DFT results

Task: estimate the PET-OMat-S (machine-learned potential) result for Na$_2$CdSTe (space group P3m1, #156).
Answer: E$_{form}$ -0.85 eV/atom

Q: What does r2SCAN-L give for RuPt (space group P4/mmm, #123)?
A: The E$_{form}$ is 0.08 eV/atom.